DFT results

## methylated amorphous SiO2 (a model of SiOCH), with 2.8 Si-CH3 and 1.4 OH per nm², reaction O-H* + Ru(EtCp)2 → O-Ru(EtCp)* + EtCpH (Ru(EtCp)2 = bis(ethylcyclopentadienyl)ruthenium) at a full inhibitor layer of 1,3-diisopropylimidazol-2-ylidene (bound by IiPr + H* → C9H17N2*; 0.7 per nm²), 1.45 nm² cell, gas at 10 Pa
transition-state theory on optB88-vdW//r²SCAN+rVV10 results
remark: not checked against measurements; one patch of a glass that a learned potential made; the slab may have a lower form; with estimated vibrations
log10(r_net / s⁻¹) per site at 150 °C, competing reactions neglected: -23.8
log10(r_net / s⁻¹) per site at 250 °C, competing reactions neglected: -18.4
log10(r_net / s⁻¹) per site at 350 °C, competing reactions neglected: -14.9